Calculated properties

monoclinic Cu₂ZnGeTe₂S₂ [C2] by r²SCAN+rVV10 with independent particles and HSE06's gap, at long wavelengths -> static birefringence Δn (IPA) 0.246, independent-particle refractive index in the long-wavelength limit 3.15
orthorhombic strontium lanthanum oxide (Sr₂La₂O₅) [Cmcm] by an independent-particle absorption spectrum (r²SCAN, shifted to HSE06's gap) -> static birefringence Δn (IPA) 0.053, polarization-dependent absorption edge shift 0.21 eV, independent-particle refractive index in the long-wavelength limit 1.92, independent-particle electronic dielectric constant 3.68, absorption coefficient at 589 nm 0.00 per μm, birefringence Δn at 589 nm for a photon energy below the direct gap 0.058
Mg3HgTe4 [I-42m] by r²SCAN with independent particles and G0W0's gap, at long wavelengths -> static birefringence Δn (IPA) 0.010, independent-particle refractive index in the long-wavelength limit 2.38
InO(OH) [Pmn21] by r²SCAN with independent particles and HSE06's gap, at long wavelengths -> static birefringence Δn (IPA) 0.009, independent-particle refractive index in the long-wavelength limit 1.88